formula & functional & remark & standard deviation over sites of the reaction energy per H of filling the vacancy from H2 gas (charge 0 when empty and +1 when filled, Fermi level at the conduction band minimum) [eV] & standard deviation over sites of the reaction energy per H of filling the vacancy from H2 gas (charge +2 when empty and +1 when filled, Fermi level at the conduction band minimum) [eV] \\
\hline
V_O+H complex in a-InSiO with In:Si = 5:1 & DFT-r2SCAN & a learned potential made the glass; not checked against measurements & 0.52 & 0.60 \\
an O vacancy holding one H in amorphous In-Sn-Zn oxide (In:Sn:Zn = 1:1:1) & DD-PBE0 & a learned potential made the glass; not checked against measurements & 0.40 & 0.48 \\